compound, symmetry, case, theory, remark, result
HfO, P-62m, -1% uniaxial strain along [11-20], PBEsol, -, mean atomic volume 12.2 A^3/atom
Al3 As7 B2 In2, R3m, -, PET-OMat-S (machine-learned potential), -, mean atomic volume 22.4 A^3/atom
Au7Al, Fm-3m, -, HSE06, -, calculated E_gap 0.00 eV
Ti2ZrCo3, P4/mmm, -, PBEsol, -, ΔEf -0.40 eV atom⁻¹
CaCuBi, Pnma, -, r²SCAN, doubtful: it relaxed to a cell whose proportions differ from the given one's by over 8%, structural energy difference relative to the P63/mmc form 1.98 meV/atom
Mg2 Pb1 Se2 Te1, P3m1, -, r²SCAN, -, mean atomic volume 25.2 A^3/atom
Hf2 Mo3 Nb1, R3̄m, +2% biaxial strain in the (0001) plane, r²SCAN, -, strain along the (0001) plane normal -1.813 %
As1 Rh1 Sr1, P2₁3, -, SevenNet-0 (machine-learned potential), -, mean atomic volume 23.6 A^3/atom
Be2 Cu1 Ga1 Te4, I4̄2m, -, r²SCAN, -, ΔEf -0.39 eV atom⁻¹
BaIr2B2, I4/mmm, -, HSE06, -, electronic DOS in a window of about ±0.2 eV centered on the Fermi energy 0.161 states/eV per atom
Co2 Fe1 Mn3 Ni6, Pmm2, +2% biaxial strain in the (001) plane, HSE06, -, electronic DOS in a window of about ±0.4 eV centered on the Fermi energy 0.378 states/eV per atom; DOS spin polarization near EF -51.82 %; largest local magnetic moment (spin contribution) 3.778 μB
Nb2 S6 W1, P6̄m2, at 0.5 GPa, GFN1-xTB (tight binding), doubtful: it relaxed to a cell whose proportions differ from the given one's by over 8%, mean atomic volume 16.6 A^3/atom
Sc2 Se1 Si1, R3̄m, -, r²SCAN, -, ΔEf -1.34 eV atom⁻¹
La2 Lu1 O9 Y3, P3m1, +0.8% biaxial strain in the (10-10) plane, r²SCAN, -, E_strain 0.498 meV/atom; ⟨σ∥⟩ (tension positive) 0.824 GPa
Se5 Ti3, C2/c, -, r²SCAN, "doubtful: the average over energy may be far from the value at the Fermi level itself, and can even change the other way", electronic DOS in a window of about ±0.4 eV centered on the Fermi energy 0.676 states/eV per atom
Ga3 Mn2, P3̄m1, -2.4% biaxial strain in the (0001) plane, LDA, -, E_strain 19.25 meV/atom; ⟨σ∥⟩ (tension positive) -9.861 GPa
Fe1 Ge1 Mn1 Rh1, F4̄3m, -, r²SCAN, -, elastic stiffness c12 110.8 GPa; elastic stiffness c44 116.0 GPa; largest local magnetic moment (spin contribution) 3.370 μB; ν (Hill average) 0.268; vL (polycrystal) 5.026 km/s; polycrystalline transverse sound velocity 2.830 km/s
Li1 Rh1 Si1 Zr1, F4̄3m, -, HSE06, -, ΔEf -0.96 eV atom⁻¹
Ge1 Ir2 Ru1, Fm3̄m, -, r²SCAN, -, total magnetic moment per atom 0.88 μB per atom
MgZrSi2O7, C2, -, optB86b-vdW, doubtful: it includes the strain energy of another functional's geometry, ΔEf -3.18 eV atom⁻¹
Ag6GeSO8, I41/amd, -, HSE06, -, calculated smallest valence-to-conduction band gap at the same k-point 0.794 eV
Co3 Cu1 Ni2, Amm2, -, r²SCAN, -, mean atomic volume 10.8 A^3/atom
LiNbIrAl, F-43m, -, HSE12, -, calculated smallest valence-to-conduction band gap at the same k-point 1.809 eV; hole conductivity effective mass (directional harmonic mean) 0.266 m_0
Mo1 Pd1, R3̄m, -, PBEsol, -, electronic DOS in a window of about ±0.2 eV centered on the Fermi energy 1.041 states/eV per atom; ⟨vF⟩ 5.347 10⁵ m/s; structural energy difference relative to the Pmma form 122.3 meV/atom
Ge2 Ir1, Fm3̄m, -, MACE-MPA-0 (machine-learned potential), -, vL (polycrystal) 4.153 km/s; polycrystalline transverse sound velocity 1.549 km/s; θD^el 201.6 K
Al3 As1 In2 Sb4, Cm, -, PBEsol+D3(BJ), -, calculated E_gap 0.45 eV
Pb6SSe4Te, P3m1, +2.4% biaxial strain in the (0001) plane, HSE06, -, unit-cell edge length a 4.483 Å; c 20.93 Å; density 7.835 g/cm³; mean nearest-neighbour distance 3.103 Å; d_min(S–first shell) 3.044 Å; distance from sulfur to the furthest atom in its first coordination sphere 3.045 Å
As1 Ce1 O1 Ru1, P4/nmm, -, PBEsol, -, calculated E_gap 0.00 eV
Mg1 N5 Ti4, Immm, -, HSE06, -, calculated E_gap 0.00 eV
Ba1 Pd2 Sb2 Zr1, P3̄m1, -1.5% biaxial strain in the (0001) plane, LDA, -, electronic DOS in a window of about ±0.2 eV centered on the Fermi energy 0.485 states/eV per atom
hafnium disulfide (HfS₂), -, 2D slab, LDA, -, hole conductivity effective mass (directional harmonic mean) 0.235 m_0
NaBi2S3F, P21/m, -, r²SCAN, -, photon energy at which the absorption coefficient reaches 10 μm⁻¹ 2.608 eV; reflectivity R(λ = 589 nm) 29.90 %; RI at 589 nm 3.413; Im(ñ) at 589 nm 0.010; RI at 193 nm 1.078; Im(ñ) at 193 nm 1.839